DFT results

1. amorphous Ta2O5 with 4.7 OH per 100 Å² of surface, tricarbonyl(trimethylenemethane)ruthenium adsorbed on a full inhibitor layer of aniline (bound by aniline + OH* → C6H6N* + H2O; 3.9 per nm²), 1.27 nm² cell, gas at 10 Pa: transition-state theory on rev-vdW-DF2//r2SCAN+rVV10 (remark: not checked against measurements; one patch of a glass that a learned potential made; the slab has a lower form; with estimated vibrations) log10(equilibrium coverage) of the molecularly adsorbed species at 250 °C, as a fraction of sites and with reactions neglected -10.0
2. a-InGaZnO4 (cooling rate 3 K/ps), Ga atom (bonded to 4 O at 1.83 to 1.86 Å), defect-free, quenched sample 5: r2SCAN with semicore states (remark: such values missed their lab check; a learned potential made the glass; the sign means little, as η is near 1) ⁷¹Ga QCC (C_Q) 11.5 MHz
3. an isolated pair of neutral O and Co atoms, lowest electronic state found, head-on collision, by centre-of-mass energy: scalar-relativistic PBE0 (remark: not checked against measurements) distance of closest approach r_0 at E = 1 eV 1.242 Å, distance of closest approach r_0 at E = 3 eV 1.195 Å, distance of closest approach r_0 at E = 10 eV 1.089 Å, distance of closest approach r_0 at E = 30 eV 0.933 Å, distance of closest approach r_0 at E = 100 eV 0.723 Å, distance of closest approach r_0 at E = 300 eV 0.548 Å
4. reaction Ru(CH3C(CH2)CC(CH2)CH3)(EtCp)* → Ru(EtCp)* + CH3C(CH2)CC(CH2)CH3* on Ru(10-11): optB88-vdW//rev-vdW-DF2 (remark: this method puts whole depositions too far uphill) energy of reaction with all species adsorbed separately -0.84 eV
5. Cl on O's site in amorphous In-Ga-Zn oxide (In:Ga:Zn = 1:4:1), at an O site originally bonded to Zn at 1.96 Å, Zn at 1.98 Å, Ga at 2.02 Å, In at 2.17 Å: HSE (remark: a learned potential made the glass; not checked against measurements; one site in one model) (+/−) transition level below the conduction band -0.56 eV
6. gas-phase dissociative electron attachment e⁻ + Sb2 → Sb⁻ + Sb, parent molecule: diantimony: B2GP-PLYP-D3(BJ)//ωB97X-D3(BJ) (remark: not checked against measurements) thermochemical threshold E_th(0 K) 1.98 eV
7. CH3-terminated amorphous SiO2 (4.1 Si-CH3 nm⁻²), Ga atom (in C2H6Ga; bonded to 2 C, and to O of the surface) of reacted GaMe3 (split into C2H6Ga (on O) and CH3 (on Si)), coverage 0.69 per nm²: PBEsol ΔSCF on r2SCAN+rVV10 geometries (remark: not checked against measurements; one small patch, and a learned potential made the glass; other products may be lower) shift in gallium 2p3/2 core-electron binding energy (ΔCEBE) from Ga bonded to 3 C in the free Ga(CH₃)₃ molecule -0.09 eV
8. the reaction AlH2(N(CH3)2)* → AlH2* + N(CH3)2* on Al/Rh-terminated RhAl(110): rev-vdW-DF2 (remark: this method puts whole depositions too far uphill) energy of reaction with all species adsorbed separately 0.69 eV
9. [CaCl(H2O)6]⁺(aq), pentagonal bipyramidal, singlet: ωB97M-V/SMD//B3LYP-D4 with no outer waters Wiberg bond index (WBI) between Ca and Cl 0.14, WBI_min(Ca–OH2) 0.05, Ca–H₂O Wiberg bond order (highest value) 0.06
10. (Al, Nb) co-doped monoclinic HfO2 (P21/c) with 6.25% Al and 6.25% Nb on the cation sites, clamped to the polar phase's (001) plane at +2% biaxial strain, in its own lowest orientation, one quasi-random Hf28Al2Nb2O64 cell: r2SCAN+rVV10 volume per cation 33.98 Å³, (σ_xx + σ_yy)/2 with z along the plane normal, tensile positive 0.7 GPa
11. ZrO2 on SiO2/Si(001), Si atom (bonded to 1 O at 1.64 Å and 3 Si at 2.33 to 2.44 Å; 0.6 Å into the Si from the Si/SiO2 interface at the channel's lower face) in a stack: HSE06 ΔSCF (remark: atoms' shifts narrowly missed their lab check; one small model of the interface; the frozen core made Si's shifts 12% too large in test molecules) Si 2p binding energy shift relative to the average inside the Si layer 0.98 eV
12. tetragonal Ru2Al3 (I4/mmm, No. 139), point defect O_i, most stable site, O taken from H2O with release of H2: PBEsol on rescaled r2SCAN geometries (remark: not checked against measurements) E_sol (no ZPE) 1.40 eV, dissolution energy with r2SCAN zero-point correction 1.20 eV